GdOF [R-3m] by r²SCAN -> effective mass of electrons in the (001) plane 5.7 m₀